Simulation summary

Formula; Space group; Case; experiment; Theory; Remark; Result
PtGe2O6; #60; -; -; hybrid DFT (HSE06); -; calculated VBM–CBM gap 3.56 eV
ZnZr2N3; #160; -; -; DFT (r2SCAN); -; "density 6.55 g cm⁻³; energy above the lowest-energy combination of other phases 74 meV per atom; E_coh per atom 5.89 eV/atom; D(E_F) 0.21 per eV per atom"
CsMg4Ga5Te12; #1; -; -; DFT (r2SCAN); -; atomic volume 34.0 Å³/atom
BeS; R3m; -; BeS (F-43m): band gap = 5.5 eV; HSE06+D3; -; calculated VBM–CBM gap 4.37 eV
Ag3Sb; #59; (001) facet, slab: large; -; BEEF-vdW, on RPBE's structures; -; E_ads(S) from BEEF-vdW -0.16 eV
MoRe2As7; #64; (113) facet; -; the study of a molecule's splitting in DFT (r2SCAN, on a path from the gas that only a learned potential relaxed); on (113); dissociative adsorption barrier of gas-phase H2 (r2SCAN) 0 eV
Mg4MnTaN6; #43; (010) facet; -; DFT (r2SCAN); -; surface formation energy 1.11 J m⁻²
CsAs2Se3; Pnma; -; -; r2SCAN+rVV10; -; "density 4.69 g cm⁻³; energy above the lowest-energy combination of other phases -17 meV per atom; E_coh per atom 3.06 eV/atom"
Li8BaPt4; #139; -; -; DFT (r2SCAN); -; E_form -0.54 eV/atom
Pd16B3; #15; (11-1) facet; -; DFT (r2SCAN); -; surface formation energy 1.71 J m⁻²
Ba3Ca3CuSb2; #189; -; -; DFT (r2SCAN); -; "density 4.27 g cm⁻³; energy above the lowest-energy combination of other phases 60 meV per atom; E_coh per atom 3.10 eV/atom; D(E_F) 0.49 per eV per atom"
Pd3AuS4; #65; -; -; DFT (r2SCAN); -; "density 6.83 g cm⁻³; energy above the lowest-energy combination of other phases 22 meV per atom; E_coh per atom 3.80 eV/atom; D(E_F) 0.29 per eV per atom"
MgBeSi2P4; I-4; -; -; DFT (r2SCAN); -; "density 2.36 g cm⁻³; energy above the lowest-energy combination of other phases 52 meV per atom; E_coh per atom 3.99 eV/atom"
Tl2TiF6; R-3m; -; -; DFT (r2SCAN); -; net magnetic moment μ 0.00 μB per atom
VPt2N; #160; (0001) facet; -; DFT (r2SCAN); -; surface formation energy 1.43 J m⁻²
Cd2Sb2AsI; C2/c; -; -; hybrid DFT (HSE06); -; calculated min. direct gap 1.40 eV